Simulation summary

- Rh(CH3C(O)CHC(CH2)O)(acac)2 adsorbed on Rh(111) precovered with 15.9 Si per nm², 1.57 nm² cell, acac: acetylacetonate: rev-vdW-DF2 longest Rh-C bond length within the adsorbate 2.08 Å